First-principles data

* Pd<sub>2</sub>TlTe<sub>3</sub> (space group P-3m1): r2SCAN, from the Fermi surface average Drude plasma frequency 0.96 eV
* Y4Rh7Ge6 (space group Im-3m): r2SCAN, from the Fermi surface average Drude plasma frequency 2.83 eV